{"formula": "ordered Ga₀.₇₅Al₀.₂₅N", "sg": "Cm, no. 8", "xc": "LDA", "electron effective mass m* [m0]": 0.22}
{"formula": "Nb₂Ir₂GaBi", "sg": "I-42d, no. 122", "xc": "r2SCAN", "remark": "doubtful", "electron effective mass m* [m0]": 0.28}
{"formula": "CO₂", "sg": "Pbcn, no. 60", "case": "at 0.5 GPa", "xc": "LDA", "electron effective mass m* [m0]": 0.98}
{"formula": "LiScPb₂O₆", "sg": "P-31m, no. 162", "xc": "PBEsol", "electron effective mass m* [m0]": 0.31}